Calculated properties

Within GGA-PBEsol, SiCoGe (P-62m) is found to have a density of 6.623 g/cm3, a ⟨dNN⟩ of 2.405 Å, a unit-cell edge length a of 6.316 Å, a unit cell dimension c of 3.476 Å and an average nearest-neighbor distance at the 15-coordinate Si site of 2.882 Å. half-Heusler NiErSb (-0.75% biaxial strain in the (001) plane) was studied in GGA-PBEsol, where its density equals 9.537 g/cm3, its ⟨dNN⟩ equals 2.699 Å, its smallest first-neighbour distance of erbium equals 2.699 Å, its first-shell Er bond distance (max.) equals 2.699 Å and its strain perpendicular to the (001) plane equals 0.356 %. Within GGA-PBEsol, SnAg2CSiO7 (P2_1/m, No. 11) is found to have a density of 5.080 g/cm3, a ⟨dNN⟩ of 1.665 Å, a unit-cell edge length a of 5.326 Å, a cell length b of 6.632 Å, a unit cell dimension c of 9.008 Å and a ∠(a, c) of the conventional cell of 91.22 degrees. Within GGA-PBEsol, ScCu2InO4 (P-3m1) is found to have a density of 5.546 g/cm3, a ⟨dNN⟩ of 1.900 Å, a unit-cell edge length a of 3.256 Å, a unit cell dimension c of 11.44 Å and an average nearest-neighbor distance at the 6-coordinate In site of 2.173 Å. Within r²SCAN, NbWTa (Amm2, No. 38) is found to have a density of 14.73 g/cm3, a ⟨dNN⟩ of 2.793 Å, a unit-cell edge length a of 3.240 Å, a cell length b of 4.620 Å, a unit cell dimension c of 13.79 Å and an average nearest-neighbor distance at the 8-coordinate Nb site of 2.821 Å. Within r²SCAN, Sn2NiCo (Pmma, No. 51) is found to have a density of 8.607 g/cm3, a ⟨dNN⟩ of 2.536 Å, a unit-cell edge length a of 4.926 Å, a cell length b of 4.020 Å, a unit cell dimension c of 6.918 Å and a mean first-shell distance ⟨R⟩ for the Sn site of 2.730 Å. SbGa2AlN4 (P-42m) was studied in GGA-PBEsol, where its density equals 5.595 g/cm3, its ⟨dNN⟩ equals 1.978 Å, its unit-cell edge length a equals 4.691 Å, its unit cell dimension c equals 4.644 Å and its average nearest-neighbor distance at the 4-coordinate Sb site equals 2.210 Å. Within GGA-PBEsol, Zr4S5TeSe2 (Cm, No. 8) is found to have a density of 4.684 g/cm3, a ⟨dNN⟩ of 2.593 Å, a unit-cell edge length a of 12.62 Å, a cell length b of 7.526 Å, a unit cell dimension c of 7.321 Å and a ∠(a, c) of the conventional cell of 124.2 degrees.